First-principles data

rock salt magnesium selenide, under biaxial strain of +1.2% in the (111) plane by HSE06@PBE -> calculated bandgap energy 2.55 eV; vs measured: unstrained MgSe (zinc blende, F-43m): band gap 4.05 eV (300 K)